We ran PBE+D3(BJ) on a two-dimensional (2D) nanosheet of ZrSnSe4 (P2/m) (1-layer) and found that its E_form is -0.69 eV/atom. When GeSb2Se4 (R3m) is calculated with LDA (remark: doubtful: it includes the strain energy of another functional's geometry), the E_form is -0.21 eV/atom. When TiNiAl2 (I4/mmm) is calculated with MACE-MPA-0 (machine-learned potential), the E_form is -0.34 eV/atom. We ran PET-OMat-S (machine-learned potential) on EuGeN2 (P3m1) and found that its E_form is -0.33 eV/atom. When GaAlNAs (P2221) is calculated with LDA, the E_form is -0.50 eV/atom. We ran MACE-MPA-0+D3(BJ) (machine-learned potential) on Al2CO (P-6m2) and found that its E_form is -1.33 eV/atom. When Al4InP3Sb2 (Cm) is calculated with PBE, the E_form is -0.34 eV/atom. When rock-salt BaSe (Fm-3m) is calculated with PBE+D4 (remark: doubtful: it includes the strain energy of another functional's geometry), the E_form is -2.08 eV/atom. In the lab, BaSe (Fm-3m) shows a formation enthalpy of -89 kcal/mol (298.15 K). We ran r2SCAN+D3(BJ) on NbMo2WSe8 (Pmm2) and found that its E_form is -0.77 eV/atom. We ran r²SCAN on VW3 (Cmmm) and found that its E_form is -0.06 eV/atom. When Ni2CuZn (Fm-3m) is calculated with PET-OMat-S (machine-learned potential), the E_form is -0.12 eV/atom. When rock salt zirconium nitride (Fm-3m) is calculated with PBEsol (remark: doubtful: it includes the strain energy of another functional's geometry), the E_form is -1.97 eV/atom. As measured, ZrN (Fm-3m) has a formation enthalpy of -87 kcal/mol (298 K).